Calculated properties

According to r2SCAN+rVV10//rev-vdW-DF2, Ti(C6H6)2 adsorbed on Si-terminated C54-TiSi2(111) (remark: the same calculation in rev-vdW-DF2 missed its lab check) has an adsorption energy, with more negative values meaning stronger binding of -1.16 eV and a formation energy E<sub>f</sub> with respect to solid titanium and gaseous CH<sub>4</sub> and H<sub>2</sub> of 13.15 eV. At the harmonic transition-state theory on optB88-vdW//rev-vdW-DF2 level, the reaction CH3CHO* → CH3CO* + H* on Ru/Si-terminated CsCl-type RuSi(110) (remark: the same calculation in rev-vdW-DF2 missed its lab check on barriers) shows a decadic logarithm of the forward rate coefficient in s⁻¹ at 200 °C of 8.8, a decadic logarithm of the forward rate coefficient in s⁻¹ at 300 °C of 9.6, a decadic logarithm of the forward rate coefficient in s⁻¹ at 400 °C of 10.2, a log10 of the reverse reaction rate per site in s⁻¹ at unit coverages and 300 °C of 7.4 and a common logarithm of the reaction probability per molecule striking the surface from the gas at 300 °C of -1.4.